* ordered Hf0.5Zr0.5Os in Fm-3m, No. 225: r2SCAN, with independent particles k_film(365 nm) 3.12, thin-film refractive index (n) at λ = 365 nm 3.60
* Mn3Ni5 in Cmmm, No. 65: r²SCAN B0 168 GPa